Calculated properties

Crystal & Symmetry & System & observed & Method & Remark & Result \\
\hline
Sr2ZrSnO6 & P21/c & Bi substituting for Sn, 1 in 4 & - & HSE06 & doubtful & total spin moment m$_{s}$ of the cell 0.500 μB; maximum local spin moment 0.092 μB \\
(101)-oriented CoAuSn$_{4}$ surface & P4/mmm & 11.1 Å film & - & HSE06 & - & work function Φ 4.3 eV \\
SnGe$_{5}$Se$_{5}$Te & P3m1 & neutral Ge-on-Te antisite (Ge$_{\mathrm{Te}}$), 48-atom cell, from the pure elements & - & PBEsol & doubtful & energy of formation 1.2 eV \\
(100)-oriented ScNiAlN surface & P4/nmm & 9.9 Å film & - & r2SCAN+rVV10 & - & E$_{surf}$ 1.9 J m-2 \\
tetragonal Pd$_{2}$CeSi$_{2}$ & I4/mmm, #139 & (100) face, 6.2 Å film & - & PBEsol & - & work function Φ 4.0 eV \\
UCoGa & P-62m & Hg substituting for Ga, 11.1% Hg & - & BEEF-vdW & - & electronic density of states near the Fermi level (within about 0.4 eV) 1.441 states/eV per atom; degree of spin polarisation around E$_{F}$ 47.50 %; total spin moment m$_{s}$ of the cell 13.3 μB; maximum local spin moment 1.815 μB \\
Hf$_{3}$GaN$_{2}$ & P6$_{3}$/mmc & S dopant on a N site (S$_{\mathrm{N}}$), 1 in 16 & - & r2SCAN+SOC & - & electronic density of states near the Fermi level (within about 0.4 eV) 0.313 states/eV per atom \\
Ta$_{3}$W$_{5}$ & Im$\bar{3}$m & Nb dopant on a Ta site (Nb$_{\mathrm{Ta}}$), 1 in 12 & - & HSE06 & - & ΔE$_{sub}$ 0.1 eV \\
(100)-oriented ordered Sc$_{0.2}$In$_{0.6}$Al$_{0.2}$N surface & Imm2 & 6.9 Å film & - & vdW-DF3-opt1 & - & theoretical minimum direct energy gap 0.747 eV \\
La$_{3}$YO$_{6}$ & Cm & - & - & HSE06 & - & atomic volume 16 Å³ per atom \\
TiCoP & Pnma & (010) surface, 7.0 Å film & - & LDA & - & electronic density of states near the Fermi level (within about 0.2 eV) 0.921 states/eV per atom \\
W$_{4}$Ru$_{6}$NiPt & P1 & - & - & r2SCAN & - & formation enthalpy 0.1 eV/atom \\
Cu$_{3}$Al$_{4}$ & R$\bar{3}$m & Sn dopant on an Al site (Sn$_{\mathrm{Al}}$) (next to 6 Al and 6 Cu), 2.78% Sn & - & PBEsol & - & electronic density of states near the Fermi level (within about 0.4 eV) 0.329 states/eV per atom \\
SiSbTe3 & R-3 & sheet, 2 layers & - & HSE06+D3 & - & IP 5.1 eV \\
TiPt$_{8}$ & I4/mmm & - & - & PBEsol+DMFT & - & largest lasting magnetic moment of any d shell in the paramagnetic regime 0.033 μB; largest instantaneous d-shell moment m$_{inst}$ 1.542 μB \\
La2AuGe & P4/mmm & Pt substituting for Au, 1 in 8 & - & HSE06 & - & electronic density of states near the Fermi level (within about 0.4 eV) 0.626 states/eV per atom \\
Fe2C & Pbcm & - & Fe2C (ε): saturation moment per atom 1.15 μB & PBEsol & - & magnetic moment 0.9 μ_B/atom \\
ZnGaAlSe3Te & P1 & neutral Zn-on-Ga antisite, 35-atom cell & - & r2SCAN & - & mean radial displacement of the defect's first coordination shell (positive outward) 0.017 Å; maximum change in position of a host atom 0.104 Å \\
(11$\bar{2}$0)-oriented Ni$_{3}$AuSn$_{6}$ surface & R$\bar{3}$m & 6.4 Å film & - & r2SCAN & - & E$_{surf}$ 0.8 J m-2 \\
Sc3C2 & P-3m1 & - & - & HSE06 & - & electronic density of states near the Fermi level (within about 0.4 eV) 0.256 states/eV per atom \\
La$_{2}$AgIr$_{3}$Ge$_{4}$ & C222 & Mn dopant on an Ir site (Mn$_{\mathrm{Ir}}$) (4-fold site), 1 in 9 & - & MACE-MPA-0 (machine-learned potential) & - & ΔE$_{sub}$ 0.5 eV \\
BaSrGeSe4 & P21/m & In substituting for Ge, 1 in 4 & - & r2SCAN & doubtful & ΔE$_{sub}$ 0.3 eV \\
(100)-oriented ordered In$_{0.6}$Ga$_{0.2}$Al$_{0.2}$Sb surface & Imm2 & 9.0 Å film & - & MACE-MPA-0+D3(BJ) (machine-learned potential) & - & E$_{surf}$ 0.6 J m-2 \\
cubic perovskite RbCaH$_{3}$ & - & - & - & vdW-DF & - & average electron effective mass 0.53 m₀ \\